compound, symmetry, system, functional, result
CuAg4Cl5, R3m, "(0001) biaxial strain, ε = +0.8%", r²SCAN, volume 24.6 Å³ per atom
C16H11N3, P-1, at 2 GPa, rVV10, calculated smallest direct gap 1.571 eV